Calculated properties

formula  space group  system  theory  remark  result
a-InGaZnO4  -  O atom (neighbours Ga at 1.81 Å (which has 4 O), Zn at 1.93 Å (5 O), Zn at 2.01 Å (3 O); 2.6 Å from the defect) at interstitial H (charge -1; as H on metal; nearest metals Zn at 1.6 Å, Zn at 1.8 Å, Ga at 2.6 Å, Zn at 2.7 Å and In at 3.2 Å)  HSE06 ΔSCF on r²SCAN geometries  not checked against measurements; a learned potential made the glass; usually not the lowest form at this charge; without the cell's charged background, about 0.2 eV higher per unit of positive charge  XPS chemical shift ΔEb of the O 1s level relative to its mean in the defect-free film -0.81 eV
clean Mo(110)  -  3-hexyne adsorbed, 1.12 nm² cell, gas at 10 Pa  transition-state theory on rev-vdW-DF2//r²SCAN+rVV10  this method missed its lab check on desorption  log10 of the equilibrium fractional coverage by the intact molecule at 250 °C, ignoring reactions 0.0
Cl-atom loss on electron ionization of gaseous WCl4(NH2) (products: WCl3(NH2)⁺ + Cl + 2 e⁻)  -  -  r²SCAN-D4//ωB97X-D3(BJ)  not checked against measurements  thermodynamic threshold (T = 0 K) 10.72 eV
Co(0001) surface reaction H* + ZnCl* → HCl* + Zn*  -  -  harmonic transition-state theory on rev-vdW-DF2  this method missed its lab check on barriers; probably too high; only an estimate, as no saddle converged  log10 of the forward rate coefficient in s⁻¹ per surface site at 200 °C, for unit coverages of the reactants -3.9; log10 of the forward rate coefficient in s⁻¹ per surface site at 300 °C, for unit coverages of the reactants -0.6; log10 of the forward rate coefficient in s⁻¹ per surface site at 400 °C, for unit coverages of the reactants 1.7; log10(k_rev/s⁻¹) at 300 °C, per site at unit coverages 11.3
GeH3-H oxidation at the Ge-H bond (oxidant: H2O2, solvent: water)  -  3 further explicit waters, etchant at 1 mol/L, one-step oxidation  DLPNO-CCSD(T)/CBS//B3LYP-D4 plus ωB97M-V/SMD solvation  this method missed its lab check; B3LYP-D4 and ωB97M-V disagree, so the saddle may be misplaced; ωB97M-V's barriers for Ge and SiGe are far above those from measured etch rates  Gibbs energy of activation at 25 °C taken as the largest increase from the reactants or any preceding minimum 139.3 kJ/mol; log10(k_Eyring/s⁻¹) per bond at 25 °C with 1 mol/L etchant -11.6
Cu (copper)  Fm-3m  adsorbed atomic N on the (111) surface, unreconstructed, with the A step (close-packed, with a square microfacet), on the vicinal (557) surface with terraces 12.4 Å wide, one N per 7.6 Å of step, with N in the terrace's middle, in an fcc hollow, bonded to 3 Cu of the terrace  PBEsol  converged only to about 0.04 eV  work-function shift Δφ with respect to the clean surface 0.21 eV
wurtzite aluminium nitride  -  substitutional Ge on the Al site adjacent to substitutional C on the N site, charge +1, Cs symmetry  HSE06 at r²SCAN's lattice  -  carbon–germanium bond distance in the defect center 1.886 Å
monoclinic zirconium oxide  -  substitutional As on the O site, charge +2, spin 1/2, on the O site with 3 Zr at a mean 2.09 Å, about C1 symmetry  r²SCAN on HSE06 geometries  this charge is never the stable one  total net spin on arsenic atoms 0.50 electrons; total net spin on oxygen atoms 0.33 electrons; total net spin on zirconium atoms 0.17 electrons
Cl-covered Si(001)-2×1, strained by +3.0% in its plane  -  reaction C (second layer) + Si (top layer) → C (top layer) + Si (second layer) (direct exchange between the top two layers; the two bonded atoms swap places directly, with no adatom or vacancy to help), 2.51 nm² cell  HSE06-D3(BJ)//r²SCAN+rVV10  not checked against measurements  activation energy 2.50 eV; reverse activation energy from an intermediate 1.33 eV
B atom transfer from adsorbed BBB to the Al-terminated Al3Ti(110) surface, leaving B2*  -  -  harmonic transition-state theory on optB88-vdW//rev-vdW-DF2  the same calculation in rev-vdW-DF2 missed its lab check on barriers; the surface itself rearranges; the saddle has no imaginary mode on a rigid slab  log10(kf/s⁻¹) at 200 °C -0.3; log10(kf/s⁻¹) at 300 °C 2.1; log10(kf/s⁻¹) at 400 °C 3.7; log10(k_rev/s⁻¹) at 300 °C, per site at unit coverages 8.2
gas-phase reaction SMe → S + Me  -  -  a collision-limit estimate on CCSD(T)//PBE0-D3(BJ)  not checked against measurements  upper-bound log10 k(p→∞) at 200 °C, with k in s⁻¹ -16.2; upper-bound log10 k(p→∞) at 300 °C, with k in s⁻¹ -10.5; upper-bound log10 k(p→∞) at 400 °C, with k in s⁻¹ -6.5
bond scission of adsorbed CH3OH that gives CH3O* and H* on platinum (111)  -  -  harmonic transition-state theory on rev-vdW-DF2  this method missed its lab check on barriers  log10(kf/s⁻¹) at 200 °C 5.3; log10(kf/s⁻¹) at 300 °C 6.4; log10(kf/s⁻¹) at 400 °C 7.3; log10(k_rev/s⁻¹) at 300 °C, per site at unit coverages 10.3; log10 of the reactive sticking coefficient at 300 °C -4.9